Simulation summary

Q: What does r2SCAN+rVV10 give for a wurtzite-phase Ga0.67Sc0.33N(0001) layer between two molybdenum (110) contacts held at the same potential (8 cation planes thick, ordered alloy with zigzag chains of the rarer cation, bcc Mo strained to fit the film, single domain, planes counted from the interface that the polarization points away from) (remark: not checked against measurements; the electrode is strained by up to 5.2%; an interface reacted)?
A: The cation–anion polar displacement along the film normal in cation plane 1 is 0.89 Å, the cation–anion polar displacement along the film normal in cation plane 2 is 0.58 Å, the cation–anion polar displacement along the film normal in cation plane 3 is 0.58 Å, the cation–anion polar displacement along the film normal in cation plane 4 is 0.59 Å, the cation–anion polar displacement along the film normal in cation plane 5 is 0.60 Å and the cation–anion polar displacement along the film normal in cation plane 6 is 0.60 Å.

Q: What does r2SCAN+rVV10 give for a wurtzite-phase Al0.67Sc0.33N(0001) layer between two platinum (111) contacts held at the same potential (8 cation planes thick, ordered alloy with zigzag chains of the rarer cation, fcc Pt strained to fit the film, abrupt single-domain model, polarized from bottom to top, with one added H atom in the layer of cation plane 5 from the bottom, one per 55 Å², neutral cell, planes counted from the interface that the polarization points away from) (remark: not checked against measurements)?
A: The cation–anion polar displacement along the film normal in cation plane 1 is 0.40 Å, the cation–anion polar displacement along the film normal in cation plane 2 is 0.46 Å, the cation–anion polar displacement along the film normal in cation plane 3 is 0.46 Å, the cation–anion polar displacement along the film normal in cation plane 4 is 0.45 Å, the cation–anion polar displacement along the film normal in cation plane 5 is 0.55 Å and the cation–anion polar displacement along the film normal in cation plane 6 is 0.56 Å.

Task: estimate the r2SCAN+rVV10 result for a short-circuited capacitor of tetragonal P4mm BaTiO3(001) with O-terminated RuO2(110) electrodes (11 cation planes thick, ending in TiO2, rutile RuO2 strained to fit the film, abrupt single-domain model, polarity named as it started, planes counted from the interface that the polarization points away from) (remark: not checked against measurements; the film didn't stay uniform, so its phase and any polarization are only the starting ones).
Answer: cation–anion polar displacement along the film normal in cation plane 1 0.22 Å, cation–anion polar displacement along the film normal in cation plane 2 0.20 Å, cation–anion polar displacement along the film normal in cation plane 3 0.08 Å, cation–anion polar displacement along the film normal in cation plane 4 0.07 Å, cation–anion polar displacement along the film normal in cation plane 5 0.08 Å and cation–anion polar displacement along the film normal in cation plane 6 0.07 Å

Q: What does r2SCAN+rVV10 give for a shorted PbTiO3 FeCAP (P4mm phase, (001) orientation) with SrO-terminated SrRuO3(001) on both sides (17 cation planes thick, ending in TiO2, cubic perovskite SrRuO3 strained to fit the film, abrupt single-domain model, with Nb in place of all the outermost cations at its top interface, polarized away from the top interface, reached by spontaneous reversal from the opposite polarity, planes counted from the interface that the polarization points away from) (remark: not checked against measurements)?
A: The cation–anion polar displacement along the film normal in cation plane 1 is 0.15 Å, the cation–anion polar displacement along the film normal in cation plane 2 is 0.44 Å, the cation–anion polar displacement along the film normal in cation plane 3 is 0.30 Å, the cation–anion polar displacement along the film normal in cation plane 4 is 0.41 Å, the cation–anion polar displacement along the film normal in cation plane 5 is 0.30 Å and the cation–anion polar displacement along the film normal in cation plane 6 is 0.41 Å.

Q: What does r2SCAN+rVV10 give for a shorted capacitor of polar (Pca21) Hf0.5Zr0.5O2 (111) between Pt(111) electrodes (10 cation planes thick, ordered alloy, fcc Pt strained to fit the film, abrupt single-domain model, polarization counted from cubic fluorite, planes counted from the interface that the polarization points away from) (remark: not checked against measurements; an electrode reconstructed)?
A: The cation–anion polar displacement along the film normal in cation plane 1 is 0.13 Å, the cation–anion polar displacement along the film normal in cation plane 2 is 0.17 Å, the cation–anion polar displacement along the film normal in cation plane 3 is 0.17 Å, the cation–anion polar displacement along the film normal in cation plane 4 is 0.17 Å, the cation–anion polar displacement along the film normal in cation plane 5 is 0.17 Å and the cation–anion polar displacement along the film normal in cation plane 6 is 0.17 Å.

Task: estimate the r2SCAN+rVV10 result for a metal-ferroelectric-metal stack of (111)-oriented Pca2_1 ZrO2 and V(111) electrodes at zero bias (6 cation planes thick, bcc V strained to fit the film, abrupt single-domain model, polarization counted from cubic fluorite, planes counted from the interface that the polarization points away from) (remark: not checked against measurements; an electrode reconstructed).
Answer: cation–anion polar displacement along the film normal in cation plane 1 0.18 Å, cation–anion polar displacement along the film normal in cation plane 2 0.18 Å, cation–anion polar displacement along the film normal in cation plane 3 0.18 Å, cation–anion polar displacement along the film normal in cation plane 4 0.18 Å, cation–anion polar displacement along the film normal in cation plane 5 0.17 Å and cation–anion polar displacement along the film normal in cation plane 6 0.17 Å

Q: What does r2SCAN+rVV10 give for a shorted capacitor of polar (Pca21) Hf0.5Zr0.5O2 (111) between Ir(111) electrodes (6 cation planes thick, ordered alloy, fcc Ir strained to fit the film, abrupt single-domain model, polarization counted from cubic fluorite, polarized from bottom to top, with one O vacancy just above cation plane 5 from the bottom (by its place in the cubic fluorite), on a site that is threefold in the bulk, one per 45 Å², neutral cell, planes counted from the interface that the polarization points away from) (remark: not checked against measurements; the vacancy moved to another sort of site, and these values are for that one)?
A: The cation–anion polar displacement along the film normal in cation plane 1 is 0.13 Å, the cation–anion polar displacement along the film normal in cation plane 2 is 0.18 Å, the cation–anion polar displacement along the film normal in cation plane 3 is 0.18 Å, the cation–anion polar displacement along the film normal in cation plane 4 is 0.18 Å, the cation–anion polar displacement along the film normal in cation plane 5 is 0.17 Å and the cation–anion polar displacement along the film normal in cation plane 6 is 0.32 Å.